LAK on r2SCAN geometries predicts that an O atom (neighbours Ga at 1.85 Å (which has 4 O), Zn at 1.94 Å (4 O), Zn at 2.09 Å (4 O), Zn at 2.14 Å (2 O); 2.93 Å from the defect) at an O vacancy (charge 0; the missing O was bonded to 1 Ga and 2 Zn; nearest metals Zn at 1.3 Å, Ga at 1.8 Å, Zn at 2.8 Å, Ga at 3.0 Å and Zn at 3.1 Å) in amorphous oxide of Ga and Zn in the atomic ratio 2:1 (remark: such values missed their lab check; a learned potential made the glass; includes a lasting rearrangement of the glass) has a quadrupole coupling C_Q of ¹⁷O of -4.57 MHz and a field-gradient asymmetry η of 0.07. HSE06 hybrid DFT predicts that tetragonal LaCo2B2 in I4/mmm, No. 139 (relaxed using the r2SCAN functional) has a mean Fermi velocity of 5.66 ×10⁵ m/s.